cubic CsKCd₂Cl₆ (#225)
functional: TPSS
CBM effective mass: 0.26 m_e

monoclinic Ca₄F₆BrCl (#6)
functional: GGA-PBE
CBM effective mass: 0.58 m_e

rhombohedral BN
functional: rev-vdW-DF2
CBM effective mass: 0.51 m_e

CaPbTe2 (R-3m)
functional: RPBE
CBM effective mass: 0.19 m_e

orthorhombic Cs₂AgAuO₂ (#69)
functional: PBE+D3(BJ)
CBM effective mass: 0.44 m_e

monoclinic SnPtS₄ (#12)
functional: optB88-vdW
CBM effective mass: 0.40 m_e

orthorhombic InOBr (#59), atomically thin sheet, 2-layer-thick film
functional: r²SCAN+rVV10
CBM effective mass: 0.31 m_e

monoclinic Ga₃AlO₆ (#8)
functional: GGA-PBEsol
CBM effective mass: 0.27 m_e

orthorhombic Cs₂HgTeS (#26)
functional: PBE+D3(BJ)
CBM effective mass: 0.49 m_e

monoclinic Mg₂ZnCl₆ (#12)
functional: DFT-LDA
CBM effective mass: 0.37 m_e

rhombohedral La₄Hf₃ZrO₁₄ (#166)
functional: GGA-PBE
remark: doubtful
CBM effective mass: 2.71 m_e

triclinic Na₈SnGeO₆ (#1)
functional: GGA-PBEsol
remark: doubtful
CBM effective mass: 1.47 m_e

orthorhombic ReVS₃Te (#31)
functional: DFT-LDA
remark: doubtful: the gap is so narrow that the bands may be inverted
CBM effective mass: 0.49 m_e

rhombohedral BiSbTe₃ (#160), atomically thin sheet, 2-layer-thick film
functional: PBE+D3
CBM effective mass: 0.09 m_e

monoclinic SnSiGeO₆ (#3)
functional: DFT-LDA
CBM effective mass: 0.50 m_e

W2Mo2SeS3Te4, sheet
functional: r²SCAN
CBM effective mass: 0.53 m_e